DFT results

compound  method  formation energy [eV atom⁻¹]
tetragonal Ba₂CoSi₂O₇  r2SCAN+U  -3.00